NbN (niobium(III) nitride) [P-6m2], interstitial Na atom; PBEsol on r2SCAN geometries (remark: not checked against measurements; a structure wasn't relaxed in its final electronic state); solution energy (against bulk Na): 10.06 eV
α-cristobalite SiO2(101) with a single-silanol density of 4.9 nm⁻², band of the torsion of OH bonded to Ta (the lower in wavenumber of 2 such; one mode per cell) at the reacting site before the step Ta-O-H* + HfCl4 → Ta-O-HfCl3* + HCl (earlier: TaCl5 binds at O-H and loses Cl as HCl, then H2O replaces the grafted group's Cl with OH, releasing HCl (four times)), 1.6 nm² cell; r2SCAN+rVV10 (remark: not checked against measurements; less sure, as it couples to atoms that were held); infrared intensity (per cell, field normal to the surface): 94 km/mol
bare GaN(10-10) surface, reaction NH2N(CH3)2(g) → NH2* + N(CH3)2* (dissociative adsorption; NH2 goes to the N atom and N(CH3)2 to the Ga atom) at two top atoms that face each other across a trough (bare Ga and bare N), 1.32 nm² cell; HSE06-D3(BJ)//r2SCAN+rVV10 (remark: r2SCAN+rVV10 missed its lab check on barriers); activation barrier (from the adsorbed state): 2.88 eV; transition-state energy (relative to the separated reactants): 0.59 eV; reverse barrier: 2.21 eV
clean Ir(111), band of the rock of CH3 bonded to N (the 3rd highest in wavenumber of 3 such; 5 modes per cell) at the reacting site after the step Ti(NMe2)4 → Ti(NMe2)3* + NMe2*, 1.0 nm² cell; GGA-PBEsol (remark: not checked against measurements; the product may have lower forms); infrared intensity (per cell, field normal to the surface): 1.4 km/mol
amorphous multicomponent oxide with In, Ga and Zn cations in a mole ratio of 1:4:1, O atom (bonded to 3 Ga at 1.82 to 2.03 Å), defect-free, quenched sample 3; r2SCAN with semicore states (remark: such values missed their lab check; a learned potential made the glass); quadrupole coupling C_Q of ¹⁷O: 3.70 MHz
single-layer MoS2, one impact of a neutral 25 eV F atom, incident along the normal, aimed at a point 0.1 Å from the highest Mo atom, on a line that passes 1.77 Å from S at the top and 1.80 Å from S at the top, slab at 0 K, depths below the host's highest atom, negative above it; r2SCAN molecular dynamics (remark: one trajectory, not a mean); gain in potential energy (at 0.6 fs): -0.47 eV; gain in potential energy (at 4.5 fs): -0.57 eV; gain in potential energy (at 8.4 fs): -0.34 eV; gain in potential energy (at 12.4 fs): 1.65 eV; gain in potential energy (at 16.6 fs): 5.56 eV; gain in potential energy (at 22.2 fs): 19.57 eV
reaction SiHCl3* → SiCl3* + H* on Ni-terminated δ-Ni2Si(100) (axes b < a < c) precovered with 13.4 Si per nm², 1.05 nm² cell; rev-vdW-DF2 (remark: the surface itself rearranges); Si-H distance in the transition state (breaking bond): 1.55 Å; magnitude of the transition state's imaginary frequency (rigid slab): 86 cm-1; net Bader charge on the adsorbate in the transition state: -0.25 e; zero-point correction to the forward barrier: -0.05 eV
bare monoclinic-phase HfO2 (-111) substrate, surface Hf atom (bonded to 6 O, and to Se of the adsorbate; 1.3 Å below the adsorbate-free surface's top heavy atom; one of 2 alike) beside reacted H2Se (split into HSe (on Hf) and H (on O)), coverage 0.76 per nm²; PBEsol ΔSCF on r2SCAN+rVV10 geometries (remark: its lab check passed, but had no case like this; its calibration, in a metal, may not carry over; other products may be lower; less sure for a transition metal in a compound); core-level Hf 4f7/2 binding energy (from the vacuum level of the adsorbate-free surface, calibrated to one measured line): 21.25 eV
VN (vanadium(III) nitride) [P-6m2], vacancy-mediated migration of Cr, on V's site, paired with a vacancy of V; optB86b-vdW on r2SCAN geometries (remark: not checked against measurements; activation energies built on it missed their lab check); migration barrier (within the (001) plane): 2.78 eV; upper bound on the migration barrier (in all three dimensions): 2.96 eV; top of the highest hop in which the guest moves (above the lowest guest-vacancy pair): 2.96 eV
amorphous multicomponent oxide with In, Ga and Zn cations in a mole ratio of 4:1:1, O atom (neighbours Ga at 1.88 Å (which has 4 O), Zn at 1.93 Å (4 O), Zn at 2.00 Å (4 O), In at 2.39 Å (6 O)), defect-free, quenched sample 7, 1 eV broadening, energy scale calibrated to ZnO's measured peak; r2SCAN with half a core hole (remark: not checked against measurements; a learned potential made the glass); peak cross-section of the O K-edge absorption (1st of 3 peaks): 1.09 Mb; peak cross-section of the O K-edge absorption (2nd of 3 peaks): 1.19 Mb; peak cross-section of the O K-edge absorption (3rd of 3 peaks): 0.45 Mb
gas-phase dissociative electron attachment e⁻ + SeMe(NEt2) → SeMe + NEt2⁻; r2SCAN-D4//ωB97X-D3(BJ) (remark: not checked against measurements); thermochemical threshold energy at 0 K: 1.18 eV
hydroxylated monoclinic ZrO2(001), with 7.5 bridging OH per nm², surface Zr atom (bonded to 7 O, and to N of the adsorbate; 1.4 Å below the adsorbate-free surface's top heavy atom) beside the adsorbed product of the step O-H* + Ta(NMe2)5 → O-Ta(NMe2)4* + HNMe2, coverage 0.93 per nm²; r2SCAN on r2SCAN+rVV10 geometries (remark: the product may have lower forms); Bader charge of Zr (ground state): 2.65 e; Bader charge of Zr (with the core hole, counting its charge): 2.66 e
a-InGaO (In:Ga = 1:5), Ga atom (bonded to 4 O; 3.73 Å from the defect) at interstitial H (charge +1; as a hydroxyl; nearest metals Ga at 2.4 Å, Ga at 2.5 Å, Ga at 2.7 Å, Ga at 2.7 Å and In at 3.5 Å); HSE06 on r2SCAN geometries (remark: such values missed their lab check; a learned potential made the glass; includes a lasting rearrangement of the glass; the sign means little, as η is near 1); quadrupole coupling C_Q of ⁷¹Ga: -16.4 MHz
HfS2 (P-3m1) with N replacing 2.08% of the S atoms, i.e. 6.2×10²⁰ N atoms per cm³, bulk layered crystal, periodic array of neutral dopants, at the undoped r2SCAN+rVV10 lattice, no spin-orbit coupling; r2SCAN on r2SCAN+rVV10 geometries (remark: not checked against measurements); shift on doping of the lowest level into which the conduction band edge splits: -0.041 eV; spectral weight of the lowest level into which the conduction band edge splits: 65 %; shift on doping of the second-lowest level into which the conduction band edge splits: 0.325 eV; spectral weight of the second-lowest level into which the conduction band edge splits: 20 %; shift on doping of the third-lowest level into which the conduction band edge splits: 0.528 eV; spectral weight of the third-lowest level into which the conduction band edge splits: 11 %
AlN (aluminium nitride), Mg–Mg complex (Mg(Al)–Mg(Al)), charge 0, spin 1, about Cs symmetry, nucleus: Mg with 4 N at 1.97 to 2.29 Å, part of the defect, 2.02 Å from the atom with the most spin; r2SCAN on HSE06 geometries (remark: the isotropic part lacks core polarization); isotropic ²⁵Mg hyperfine coupling a: 5.49 MHz; axial ²⁵Mg hyperfine coupling b (A∥ = a + 2b): -0.79 MHz
zircon-type hafnium(IV) silicate, B–Ti complex (B(Si)–Ti(Hf)), charge -1; r²SCAN; Bader charge of O (mean over 2 atoms 1.2 Å from the defect's centre): -1.33 e; Bader charge of O (mean over 2 atoms 2.4 Å from the defect's centre): -1.45 e; Bader charge of O (mean over 2 atoms 2.6 Å from the defect's centre): -1.43 e; Bader charge of O (mean over 2 atoms 2.8 Å from the defect's centre): -1.45 e; Bader charge of O (mean over 2 atoms 3.9 Å from the defect's centre): -1.48 e; Bader charge of Hf (one atom 4.2 Å from the defect's centre): 2.73 e
H-decorated V_O near the interface between Al2SiO5 and GaN(0001), 1.1 Å into the amorphous Al2SiO5 from interface 2, the N face, (000-1), of GaN against Al2SiO5; HSE06 (remark: one site in one model; the passivant doesn't stay bonded at the defect; includes a wider rearrangement of the stack; its depth differs with its charge; this method missed its lab check); transition level above valence band of GaN (+3/+1): 2.40 eV
Ti (titanium) [P63/mmc], (11-20) cleavage, cut between atomic planes 1.47 Å apart; RPBE on rescaled r2SCAN geometries (remark: not checked against measurements; a lower magnetic state may have been missed; in r2SCAN the structure is unstable, or nearly so, even before it's strained); relaxed work of separation (both faces together, in the 1×1 cell): 3.50 J/m²; rigid work of separation (both faces together, unrelaxed): 3.79 J/m²
amorphous-phase Ga2O3, O atom (bonded to 3 Ga; 3.93 Å from the defect) at an O vacancy (charge 0; the missing O was bonded to 3 Ga; nearest metals Ga at 1.4 Å, Ga at 1.6 Å, Ga at 2.3 Å, Ga at 3.1 Å and Ga at 3.6 Å); LAK on r2SCAN geometries (remark: such values missed their lab check; a learned potential made the glass); quadrupole coupling C_Q of ¹⁷O: 5.01 MHz
the gas-phase protolysis Ta(NH2)I4 + NH3 → Ta(NH2)2I3 + HI; ωB97M-V//ωB97X-D3(BJ) (remark: this method missed its lab check on activation energies); transition-state enthalpy at 298 K (relative to the separated reactants, singlet path, step 1 of 2): 2.6 kJ/mol
NH2/NH-terminated β-Si3N4(0001) (6.0 and 6.0 nm⁻², respectively), reaction N-H* + In(NMe2)3 → N-In(NMe2)2* + HNMe2 (first ligand exchange), 1.50 nm² cell; r2SCAN+rVV10; length of the new In-N bond in the product: 2.10 Å
4H-carborundum [P63mc], Ge–Mg complex (Ge(Si)–Mg(Si)), on the hexagonal site of Si and the quasi-cubic site of Si, net spin 2 μB at charge 0 and 1 μB at charge -1; r²SCAN (remark: the pair isn't bound at some charges); mass-weighted displacement ΔQ between the charge states (0/-1): 0.53 amu^½ Å; largest displacement of an atom between the charge states (0/-1): 0.04 Å
amorphous In-Zn oxide (In:Zn = 1:2), Zn atom (bonded to 4 O; 3.11 Å from the defect) at interstitial H (charge -1; as H on metal; nearest metals In at 1.9 Å, In at 2.0 Å, Zn at 2.8 Å, In at 2.9 Å and Zn at 3.1 Å); HSE06 on r2SCAN geometries (remark: such values missed their lab check; a learned potential made the glass; usually not the lowest form at this charge); quadrupole coupling C_Q of ⁶⁷Zn: 20.8 MHz
amorphous multicomponent oxide with In, Ga and Zn cations in a mole ratio of 3:2:1, O atom (of a hydroxyl; neighbours Zn at 2.08 Å (which has 4 O), In at 2.15 Å (6 O), In at 2.32 Å (6 O); H at 0.999 Å; 1.0 Å from the defect) at interstitial H (charge +1; as a hydroxyl; nearest metals In at 2.5 Å, Zn at 2.5 Å, Zn at 2.8 Å, In at 2.9 Å and In at 3.0 Å), 1 eV broadening, energy scale calibrated to ZnO's measured peak; r2SCAN with half a core hole (remark: such values missed their lab check; a learned potential made the glass); onset of the O K-edge absorption (where the cross-section reaches 0.25 Mb): 532.81 eV; centroid of the O K-edge absorption (over 528 to 548 eV): 540.12 eV; peak energy of the O K-edge absorption (1st of 3 peaks): 534.2 eV; peak energy of the O K-edge absorption (2nd of 3 peaks): 541.5 eV; peak energy of the O K-edge absorption (3rd of 3 peaks): 544.9 eV
the gas-phase ligand exchange Ti(N(CH3)2)4 + SiH2Cl2 → TiH(N(CH3)2)3 + SiHCl2N(CH3)2; transition-state theory with Eckart tunneling on PW6B95-D3(BJ)//ωB97X-D3(BJ) (remark: not checked against measurements); log10 of the rate constant in cm³ molecule⁻¹ s⁻¹ (100 °C, high-pressure limit): -20.6; log10 of the rate constant in cm³ molecule⁻¹ s⁻¹ (200 °C, high-pressure limit): -19.7; log10 of the rate constant in cm³ molecule⁻¹ s⁻¹ (300 °C, high-pressure limit): -19.1; log10 of the rate constant in cm³ molecule⁻¹ s⁻¹ (400 °C, high-pressure limit): -18.7
W(NtBu)2(NMe2)2 adsorbed on fluorinated bixbyite Y2O3(111), with 3.1 bridging F per nm², coverage 0.52 per nm², intact; r2SCAN+rVV10; shortest bond from adsorbate C to surface Y: 2.96 Å; shortest bond from adsorbate N to surface Y: 2.56 Å; shortest bond from adsorbate W to surface O: 2.10 Å; largest change in W-N bond length on adsorption: 0.117 Å; largest change in C-N bond length on adsorption: 0.038 Å; largest change in C-H bond length on adsorption: 0.013 Å
Ni2Al3 [P-3m1], randomly placed F atoms on Ni sites, 6.0 per 100 lattice sites, or 15% of the Ni sites; GGA-PBEsol (remark: many defects may have changed form on relaxing); typical distance from F to the nearest F: 2.75 Å; typical distance from F to the nearest Ni: 3.12 Å; typical distance from F to the nearest Al: 1.83 Å; typical distance from Ni to the nearest Ni: 2.71 Å; typical distance from Ni to the nearest Al: 2.40 Å; typical distance from Al to the nearest Al: 2.70 Å
amorphous In-Ga-Zn oxide (In:Ga:Zn = 10:1:1), O atom (neighbours In at 2.01 Å (which has 5 O), In at 2.08 Å (6 O); 3.85 Å from the defect) at an O vacancy (charge +2; the missing O was bonded to 2 In and 1 Ga; nearest metals Ga at 1.3 Å, In at 2.4 Å, In at 2.5 Å, Zn at 2.9 Å and In at 3.3 Å); HSE06 on r2SCAN geometries (remark: such values missed their lab check; a learned potential made the glass; includes a lasting rearrangement of the glass); quadrupole coupling C_Q of ¹⁷O: -5.64 MHz; field-gradient asymmetry η: 0.85
grain boundary diffusion of Ar along the Σ5 (210)[001] symmetric tilt grain boundary in fcc Rh; GGA-PBEsol (remark: the same calculation in r2SCAN missed its lab check); migration barrier of the pair of substitutional Ar and a vacancy on Rh sites (along [001]): 2.32 eV; migration barrier of the pair of substitutional Ar and a vacancy on Rh sites (along [1-20]): 2.68 eV; migration barrier of the Ar interstitial or interstitialcy (along [001]): 1.03 eV
the aqueous cleavage of the Si-N bond of Si(NHSiH3)2(NH2)-NH2 (a cluster model of silicon nitride) by H3PO4, 3 further explicit waters, etchant at 1 mol/L, associative path; ωB97M-V/SMD//B3LYP-D4 (remark: this method missed its lab check); electronic energy of the first intermediate relative to the separated reactants (adduct): -118.3 kJ/mol; electronic energy of the second transition state relative to the separated reactants (2 H transfers): -96.9 kJ/mol; electronic energy of the second intermediate relative to the separated reactants (adduct): -139.1 kJ/mol; electronic energy of the third transition state relative to the separated reactants (Si-N breaks): -110.9 kJ/mol
amorphous form of HfOF2, reaction Hf* + 4 F* + SiH4(g) → Hf vacancy + HfHF3(g) + SiH3F(g) at a top Hf atom (originally bonded to 6 F), 1.39 nm² cell; HSE06-D3(BJ)//r2SCAN+rVV10 (remark: r2SCAN+rVV10 missed its lab check on which materials etch; one site of one small amorphous model); overall reaction energy per atom removed: 3.50 eV
BAs (F-43m) with Sn on 3.12% of the B sites (1.1×10²¹ cm⁻³), periodic array of neutral dopants, at the undoped r2SCAN lattice, no spin-orbit coupling; r²SCAN (remark: the same calculation in HSE06 missed its lab check); calculated change in the band gap on doping (between the host-like band edges): -0.111 eV